Simulation summary

With r2SCAN, we obtain for an O atom (bonded to 1 Ga and 2 Zn; 2.84 Å from the defect) at an O vacancy holding two H (charge +2; as one H on metal and a hydroxyl; the missing O was bonded to 3 In and 1 Ga; nearest metals In at 2.1 Å, In at 2.2 Å, Ga at 2.3 Å, In at 2.4 Å and Ga at 3.4 Å) in InGaZnO4 (amorphous) (remark: not checked against measurements; a learned potential made the glass; without the cell's charged background, about 0.2 eV higher per unit of positive charge; with the core hole its sign may differ) an initial-state O 1s binding-energy shift (relative to its element's mean in the defect-free film) of -0.30 eV and an initial-state O 1s binding-energy shift (relative to the same atom without the defect) of -0.02 eV.
With r2SCAN, we obtain for an O atom (bonded to 1 In and 2 Ga; 3.96 Å from the defect) at interstitial H (charge +1; as a hydroxyl; nearest metals Ga at 2.4 Å, In at 2.6 Å, Ga at 2.9 Å, In at 3.0 Å and In at 3.2 Å) in a-InGaO (In:Ga = 1:1) (remark: not checked against measurements; a learned potential made the glass; without the cell's charged background, about 0.2 eV higher per unit of positive charge; with the core hole its sign may differ) an initial-state O 1s binding-energy shift (relative to its element's mean in the defect-free film) of 0.04 eV and an initial-state O 1s binding-energy shift (relative to the same atom without the defect) of 0.15 eV.